First-principles data

Crystal	Case	Theory	Remark	Workfunction [eV]
ordered NbS1.5Te0.5	nanosheet, uniaxial strain of +1.6% parallel to the shortest primitive vector, no Poisson relaxation	r²SCAN	doubtful	5.95